formula  space group  case  method  result
RbBiS2  R-3m  -  HSE06+D3  volume per atom 27.2 Å3/atom
Rb₈Zn₁₁GeS₁₆  C2, monoclinic  Li_Zn defect  derived from HSE06, and from the study of a defect (r2SCAN, against HSE06's band edges, with one trapped carrier's self-interaction removed)  depth of the dopant acceptor level from the nearest band edge 1.26 eV
Al3NbO4(PO4)2  P2/c  -  r2SCAN  volume per atom 13.8 Å3/atom
In₅O₅(OH)Cl₄  P2₁/m, monoclinic  -  optB86b-vdW  net magnetization 0.00 μ_B/atom
Ca2Y2CuAu3Si4  P-3m1  (10-11) surface  r2SCAN  surface energy 1.14 J m-2
Sc₄TiGe₃  P3̄1m, trigonal  -  r2SCAN  bulk modulus 94 GPa
NiAs-type VP  P63/mmc  interstitial H  r2SCAN+rVV10  binding energy E_b of one inserted H atom -0.87 eV; relaxation volume Ω_rel of an interstitial hydrogen atom -0.1 Å^3; change in total cell magnetisation on addition of one hydrogen atom 0.04 μB
Ir9Si5  P-3m1  slab: large  r2SCAN  H₂O adsorption energy (r2SCAN) -0.69 eV; adsorption energy of H₂O relative to that of NH₃ at the r²SCAN level 0.57 eV
fergusonite lanthanum orthoniobate  -  (010) face  r2SCAN  ionisation energy 7.15 eV
PdGaF₇  Cmcm, orthorhombic  -  r2SCAN+rVV10  net magnetization 0.00 μ_B/atom
Pr₇O₈Te₂  I4mm, tetragonal  -  r2SCAN+D4  ΔE_f -3.17 eV atom⁻¹
Mg₂HfSn₃I₁₄  P1, triclinic  (011̄) face  r2SCAN  surface energy 0.07 J m-2
Li4CuGa2SbS8  Pc  -  r2SCAN+rVV10  net magnetization 0.00 μ_B/atom
Ba₃AcMnFeTi₂O₁₂  I4₁/amd, tetragonal  -  r2SCAN  crystal density 6.87 g/cm^3; formation energy with respect to competing phases 17 meV/atom; cohesive energy 6.09 eV atom⁻¹
CsTh₂Te₂S  P3̄m1, trigonal  -  r2SCAN  volume per atom 34.0 Å3/atom
Tl₃Mg₂Nb₃O₁₄  R3̄m, rhombohedral  -  r2SCAN  volume per atom 12.5 Å3/atom
Hg₂CdTeSe₂  Cmc2₁, orthorhombic  -  r2SCAN+rVV10  ΔE_f -0.34 eV atom⁻¹
strontium nickelate  P3̄c1, trigonal  -  r2SCAN+U  calculated E_g^dir 2.11 eV
Al2Se3  Cc  (13-1) surface  r2SCAN  surface energy 0.46 J m-2
Li₄Mg₂₄Zn₈Hf₃O₄₀  P1, triclinic  -  r2SCAN  volume per atom 9.6 Å3/atom
Mg30ZnFeO32  P4/mmm  -  r2SCAN+U  volume per atom 9.3 Å3/atom
HfTi₃PtB₇  P3̄m1, trigonal  -  r2SCAN  shear modulus 181 GPa; E 434 GPa
Lu₁₅In₄ZrN₂₀  R3m, rhombohedral  -  r2SCAN  ΔE_f -1.64 eV atom⁻¹
Sr₇Pd₁₇  P4̄3m, cubic  V_Pd⁰ defect  r2SCAN  change in net spin moment caused by a single vacancy 0.00 μB